rigid-ion Morse (force field) predicts that Ba3SrSn2O8 (space group Amm2) has a transverse elastic wave velocity in the polycrystal of 2.793 km s⁻¹ and a θD^el of 367.7 K.

r2SCAN+D3(BJ) predicts that a sheet of SiP (space group R3m) (2 layers) has an energy of cleavage of 0.3 J m-2.